Computed values

## SrMgAu2Si2 (P-3m1)
SevenNet-0 (machine-learned potential) results
bulk modulus B: 73 GPa

## Pd5Mg (No. 189)
r²SCAN results
volumetric mass density: 10.18 g/cm³
average nearest-neighbour interatomic distance: 2.771 Å
lattice constant a: 4.812 Å
length of lattice vector c: 4.525 Å
⟨dNN⟩ (Mg site, 12-fold coordination): 2.779 Å

## LaAgSi (I41md)
PET-OMAD-S (machine-learned potential) results
lowest optical-branch frequency at the BZ center (negative for an imaginary mode): 75.84 cm^-1

## NiPSe3 (C2/m), +3.6% biaxial strain in the (001) plane, other dimensions held
optB86b-vdW results
remark: not the ground state
magnetization M: 0.34 μ_B/atom

## Hf6NiGe2 (No. 189), +0.5% [0001] uniaxial strain
r²SCAN results
mean density of states in a window of roughly ±0.2 eV centred on EF: 0.826 states/eV per atom
elastic strain energy: 0.163 meV per atom
uniaxial stress σ (positive in tension): 0.453 GPa

## Nb4CN3 (No. 35)
r²SCAN results
mean density of states in a window of roughly ±0.2 eV centred on EF: 0.397 states/eV per atom

## Mg3Y (No. 139)
PBEsol results
bulk resistivity at room temperature: 29.1 μΩ-cm

## ZnRhF6 (No. 148), +1.6% (0001) biaxial strain
HSE06 results
magnetization M: 0.12 μ_B/atom